First-principles data

Q: What does rSCAN give for cubic NbAgCu₄ in F4̄3m (keeping the NbRuCu₄ lattice)?
A: The average DOS within approximately ±0.2 eV of the Fermi level is 0.440 states/eV per atom.

Q: What does DFT (r2SCAN) give for orthorhombic Li₃Bi in Immm (remark: doubtful)?
A: The electron effective mass m* is 0.33 m_e.

Q: What does GAM give for cubic Mn₃Co in Pm3̄m (remark: doubtful: a missing or small moment may come from starting with too little spin, or none)?
A: The volume is 10 A^3/atom.

Q: What does MS-PBEl give for tetragonal Cs₂GeCl₄Br₂ in I4/mmm?
A: The formation energy per atom is -1.3 eV/atom.

Q: What does HSE12s give for IrGe2 in Pnnm?
A: The lowest ω_opt(Γ) (< 0 if imaginary) is 69.14 cm^-1.

Q: What does hybrid DFT (HSE06) give for tetragonal Sc₂Co in I4/mcm (remark: without LO-TO splitting)?
A: The highest Γ-point phonon frequency is 257 cm^-1.

Q: What does rVV10 give for trigonal ZrPt₃S₈ in P3̄m1?
A: The computed lowest direct band-gap energy E_dir is 0.737 eV.

Task: estimate the PET-OMat-S+D3(BJ) (machine-learned potential) result for zinc-blende BeO (remark: without LO-TO splitting).
Answer: highest Γ-point phonon frequency 718 cm^-1
In the lab, BeO (bromellite, P63mc) shows a highest zone-centre phonon of 1097 cm⁻¹ (Raman).

Q: What does PET-OMAD-S+D3(BJ) (machine-learned potential) give for SnCl3 in C2/m (at 2 GPa) (remark: doubtful: the cells may differ in a second way, such as a distortion that only some of them made, so their differences needn't come from the stated change)?
A: The lowest ω_opt(Γ) (< 0 if imaginary) is 12.03 cm^-1.

Task: estimate the PET-MAD-S 1.6 (machine-learned potential) result for trigonal ordered Fr₃TeSe₀.₅S₀.₅ in P3.
Answer: G_VRH 4.55 GPa, E_VRH 12.23 GPa, ω_max(Γ) of the simulation cell 246.0 cm^-1, Poisson's ratio (Hill) 0.344, isotropic aggregate V_P 1.784 km/s and transverse wave speed c_T in a polycrystalline solid 0.870 km/s

Q: What does hybrid DFT (HSE06) give for BaTl2Te4 in Cccm?
A: The volume is 39 A^3/atom.

Q: What does DFT (PBEsol) give for rhombohedral MgZr₂C in R3̄m (keeping the MgTi₂C lattice)?
A: The room-temperature resistivity is 15 μΩ·cm.

Q: What does hybrid DFT (HSE06) give for tetragonal ordered CoGa₀.₅Al₀.₅ in P4/mmm?
A: The formation energy per atom is -0.3 eV/atom.

Q: What does DFT (PBEsol) give for orthorhombic AlB₃P₂Bi₂ in Cmm2?
A: The lowest ω_opt(Γ) (< 0 if imaginary) is -117.4 cm^-1.

Task: estimate the OFR2 result for Ti3HfAl2C2 in P3m1.
Answer: formation energy per atom -0.8 eV/atom

Task: estimate the DFT (PBEsol) result for orthorhombic Ta₅Co in Cmmm.
Answer: bulk elastic modulus 215 GPa

Task: estimate the revTPSS result for hexagonal VWN₂ in P6̄2m.
Answer: average DOS within approximately ±0.4 eV of the Fermi level 0.498 states/eV per atom

Task: estimate the DFT (r2SCAN) result for monoclinic CoPtAl₅ in Cm.
Answer: mass density 6.493 g/cm^3, nearest-neighbor distance averaged over all atoms 2.533 angstrom, length of lattice vector a 8.803 angstrom, unit cell dimension b 2.797 angstrom, lattice parameter c 8.095 angstrom and β (conventional cell) 93.36 °

Q: What does OFR2 give for trigonal TaSi₄C₅ in P3m1?
A: The average DOS within approximately ±0.2 eV of the Fermi level is 0.269 states/eV per atom.

Task: estimate the DFT (PBEsol) result for monoclinic Ba₂La₂O₂Se₂S in C2/m.
Answer: ε_s 16

Task: estimate the DFT (PBEsol) result for orthorhombic W₂IrPt in Pmm2 (remark: without LO-TO splitting).
Answer: highest Γ-point phonon frequency 192 cm^-1

Q: What does DFT (r2SCAN) give for Cr2Ni3AuPd2 in Fmmm?
A: The average DOS within approximately ±0.4 eV of the Fermi level is 1.054 states/eV per atom, the spin polarisation of the electronic states near the Fermi level is 79.17 %, the highest spin moment of any atom is 3.319 μ_B and the energy relative to the composition-weighted average of CrAu₂Pd and CrNi₂Pd in their P4/mmm forms is 56.63 meV/atom.

Q: What does r²SCAN+SOC give for Ti3GaC in Cmcm (-2.4% uniaxial strain along [001])?
A: The volume is 14 A^3/atom.

Q: What does r²SCAN50+SOC give for trigonal CsCdTlCl₆ in P312 (+0.75% equibiaxial strain in (0001))?
A: The computed lowest direct band-gap energy E_dir is 6.499 eV.